Computed values

Task: estimate the r2SCAN result for Hf2RhAu3 in P4mm.
Answer: density 16.37 g/cm³, energy above competing phases -37 meV/atom, cohesive energy 5.45 eV/atom and states at Fermi level 0.43 per eV per atom

Task: estimate the r2SCAN+rVV10 result for YAlSe3 in Cmcm.
Answer: density 4.69 g/cm³, energy above competing phases 55 meV/atom and cohesive energy 4.77 eV/atom

Q: What does r2SCAN give for rhombohedral Er$_{3}$Tl$_{4}$ intermetallic in R$\bar{3}$?
A: The density is 12.02 g/cm³, the energy above competing phases is 8 meV/atom and the states at Fermi level is 0.62 per eV per atom.

Task: estimate the r2SCAN result for tetragonal hafnium silicide (Hf$_{3}$Si) in P4$_{2}$/n.
Answer: density 11.82 g/cm³, energy above competing phases 39 meV/atom, cohesive energy 6.49 eV/atom and states at Fermi level 0.78 per eV per atom

Q: What does r2SCAN give for rhombohedral Ti$_{3}$VMo intermetallic in R3m?
A: The density is 5.96 g/cm³, the energy above competing phases is 8 meV/atom, the cohesive energy is 4.92 eV/atom and the states at Fermi level is 1.13 per eV per atom.

Q: What does r2SCAN+U give for Cu3Mo2O8(OH)2 in P-1?
A: The density is 4.36 g/cm³ and the energy above competing phases is 0 meV/atom.
Experimentally, Cu3Mo2O8(OH)2 (lindgrenite, P21/c) has a density of 4.26 g/cm³ (single crystal, measured specific gravity).

Task: estimate the r2SCAN result for YHf2N2 in Immm.
Answer: density 10.21 g/cm³, energy above competing phases 57 meV/atom, cohesive energy 6.87 eV/atom and states at Fermi level 0.39 per eV per atom

Q: What does r2SCAN give for orthorhombic AuGa intermetallic in Pnma?
A: The density is 12.48 g/cm³, the energy above competing phases is -19 meV/atom, the cohesive energy is 3.35 eV/atom and the states at Fermi level is 0.24 per eV per atom.

Q: What does r2SCAN+U give for triclinic CuCd$_{2}$P$_{2}$O$_{8}$ in P$\bar{1}$?
A: The density is 4.84 g/cm³ and the energy above competing phases is -16 meV/atom.

Task: estimate the r2SCAN+U result for Cd2Mn3O8 in C2/m.
Answer: density 5.86 g/cm³ and energy above competing phases -42 meV/atom

Q: What does r2SCAN+rVV10 give for tetragonal lanthanum palladium selenide (La$_{5}$PdSe$_{4}$) in I4/mmm?
A: The density is 6.58 g/cm³, the energy above competing phases is 37 meV/atom, the cohesive energy is 5.57 eV/atom and the states at Fermi level is 0.69 per eV per atom.

Task: estimate the r2SCAN result for monoclinic magnesium nickel tantalum oxide (Mg$_{2}$NiTa$_{2}$O$_{8}$) in C2/c.
Answer: density 7.00 g/cm³, energy above competing phases 30 meV/atom and cohesive energy 6.36 eV/atom